r²SCAN predicts that Ag1 B1 Hf1 (Cmcm) has a formation energy of -0.5 eV per atom.
r²SCAN+rVV10 gives Cd1 Cl6 Sn2 (C2/m) a formation energy of -1.3 eV per atom.
r²SCAN+rVV10 predicts that As1 Cl6 K1 Pb1 (P312) has a quadrupole coupling size (Cl) of 23.3 MHz and a highest NQR line (Cl) of 12.4 MHz.
r²SCAN+U predicts that Ba2 Hf1 Np1 O6 (C2/m) has a calculated least direct gap of 2.64 eV and a calculated band gap with spin-orbit coupling of 2.52 eV.
r²SCAN+U predicts that Mn2 Nb3 O12 V1 (Pc) has a magnetisation of 0.57 T.
r²SCAN predicts that Ag2 Au4 Ca1 (I4/mmm) has an elastic constant (C11) of 136 GPa, an elastic constant (C12) of 88.4 GPa, an elastic constant (C13) of 75.0 GPa, an elastic constant (C33) of 170 GPa, an elastic constant (C44) of 15.8 GPa and an elastic constant (C66) of 36.1 GPa.
r²SCAN gives O6 Pa1 Sc1 V1 (C2) a mean Bader charge (Sc) of 2.10 e, a mean Bader charge (Pa) of 3.05 e, a mean Bader charge (V) of 2.20 e and a mean Bader charge (O) of -1.23 e.
r²SCAN shifted to the HSE06 gap predicts that Ga1 Li1 O6 Se2 (I$\bar{4}$2d) has a refractive index at 589 nm (across c) of 1.79 and a refractive index at 589 nm (along c) of 1.86.
r²SCAN gives Fe1 Ru1 Si2 (Pmma) a field gradient Vzz (Fe) of 1.86 ×10²¹ V/m², a field gradient's asymmetry (Fe) of 0.38, a field gradient Vzz (Ru) of -1.82 ×10²¹ V/m², a field gradient's asymmetry (Ru) of 0.31, a quadrupole coupling size (Ru) of 20.2 MHz and a highest NQR line (Ru) of 5.96 MHz.
r²SCAN predicts that Al2 Au1 Pd4 Y1 (I4/mmm) has a bulk modulus of 145 GPa.
r²SCAN+rVV10 predicts that Ag2 Se4 Te3 (C2/c) has a field gradient Vzz (Ag) of -2.27 ×10²¹ V/m² and a field gradient's asymmetry (Ag) of 0.53.
r²SCAN predicts that Cr2 Rh1 Ru1 (Cm) has a mean field temperature of 1240 K, a Curie Weiss temperature of -869 K and a magnon bandwidth of 356 meV.
r²SCAN predicts that Mn3 N2 (R$\bar{3}$c) has a bulk over shear modulus of 1.55, a longitudinal sound speed of 5.79 km/s, a transverse sound speed of 3.41 km/s, a mean sound speed of 3.78 km/s, a Debye temperature of 510 K and a minimum lattice thermal conductivity of 1.4 W/(m K).
r²SCAN gives Rb2CdO2 (Pbcn) a mean Bader charge (Rb) of 0.80 e, a mean Bader charge (Cd) of 1.04 e and a mean Bader charge (O) of -1.32 e.
r²SCAN gives Ba1 In2 Ir4 Sn4 (I$\bar{4}$2m) a field gradient Vzz (Ba) of 12.5 ×10²¹ V/m², a field gradient's asymmetry (Ba) of 0.00, a quadrupole coupling size (Ba) of 71.3 MHz, a highest NQR line (Ba) of 35.7 MHz, a field gradient Vzz (In) of -22.2 ×10²¹ V/m² and a field gradient's asymmetry (In) of 0.58.
r²SCAN predicts that Hf6O (R-3) has a field gradient Vzz (Hf) of -8.70 ×10²¹ V/m², a field gradient's asymmetry (Hf) of 0.74, a quadrupole coupling size (Hf) of 709 MHz, a highest NQR line (Hf) of 143 MHz, a field gradient Vzz (O) of -0.11 ×10²¹ V/m² and a field gradient's asymmetry (O) of 0.00.
r²SCAN predicts that Rh1 Y1 Zr2 (Immm) has a states at the Fermi level per eV per atom of its element (Y 4d) of 0.40, a states at the Fermi level per eV per atom of its element (Zr 4d) of 0.84 and a states at the Fermi level per eV per atom of its element (Rh 4d) of 0.35.
r²SCAN shifted to the HSE06 gap + SOC predicts that Br4 Mg1 Pb1 (P2/m) has a refractive index at 589 nm (at 13° from a) of 2.09, a refractive index at 589 nm (along b) of 2.16 and a refractive index at 589 nm (at 11° from c) of 2.27.
r²SCAN predicts that Ge3 La2 P1 Ru4 (P4mm) has a formation energy of -0.9 eV per atom.
r²SCAN+rVV10 gives Cl2 Nb1 S1 Se1 (P$\bar{1}$) a field gradient Vzz (S) of 18.5 ×10²¹ V/m², a field gradient's asymmetry (S) of 0.15, a quadrupole coupling size (S) of 31.0 MHz and a highest NQR line (S) of 15.6 MHz.
r²SCAN+rVV10 predicts that Cd1 S1 (P6$_{3}$mc) has a mean Bader charge (Cd) of 0.94 e and a mean Bader charge (S) of -0.94 e.
r²SCAN+U gives O7 Si2 V1 Zr1 (C2) an elastic constant (C44) of 98.1 GPa, an elastic constant (C55) of 94.8 GPa, an elastic constant (C66) of 68.4 GPa, an elastic constant (C15) of -13.9 GPa, an elastic constant (C25) of 36.5 GPa and an elastic constant (C35) of 16.1 GPa.
r²SCAN predicts that Al1 In1 Mn1 S4 (Imma) has a gap slope with pressure of -31.0 meV/GPa, a calculated gap slope with log volume of 2.60 eV, a calculated least direct gap slope with log volume of 2.60 eV, a log moment slope with log volume of 0.13 and a hydrostatic bulk modulus of 83.9 GPa.
r²SCAN+rVV10 gives Cu1 I4 K1 Li2 (I$\bar{4}$2m) a volume of 32 Å³ per atom.
r²SCAN predicts that Ag1 As1 O5 Pd1 (C2/c) has a bulk modulus of 109 GPa.
r²SCAN predicts that Au3 Co2 Ti3 (P$\bar{6}$2m) has a volume of 15 Å³ per atom.
r²SCAN gives Mo2 Pt1 Rh6 (Fmmm) a mean Bader basin volume (Mo) of 12.4 Å³, a mean Bader basin volume (Rh) of 14.5 Å³ and a mean Bader basin volume (Pt) of 16.1 Å³.
r²SCAN predicts that Cl2 O2 Pr1 Sm1 (P4mm) has a mean electron effective mass of 0.52 electron masses.
r²SCAN+U gives Ca3 Mn2 O8 Sr1 (P4mm) a shear modulus of 94.1 GPa, a Young's modulus of 234 GPa, a Poisson ratio of 0.24, a density of 4.47 g/cm³, a hydrostatic bulk modulus of 152 GPa and a universal anisotropy index of 0.06.
r²SCAN predicts that Ca2 La1 Pt9 (R$\bar{3}$m) has a permittivity at 633 nm (ε1) of -8.1 and a permittivity at 633 nm (ε2) of 24.
r²SCAN gives As2 Ba1 Hf1 O8 (P$\bar{3}$) a bulk over shear modulus of 1.23, a longitudinal sound speed of 3.74 km/s, a transverse sound speed of 2.34 km/s, a mean sound speed of 2.58 km/s, a Debye temperature of 308 K and a minimum lattice thermal conductivity of 0.75 W/(m K).
r²SCAN gives Fe1 Hf1 S3 Tl1 (Cmcm) an electrons per atom (filled shells, S 3p) of 4.7 and a band centre from the Fermi level (filled shells, S 3p) of -4.25 eV.